DFT results

Calculations on Pb2SeO4F2 [No. 15] with DFT-PBEsol yield a lowest optical phonon at the zone centre (negative if imaginary) of 37.90 cm⁻¹.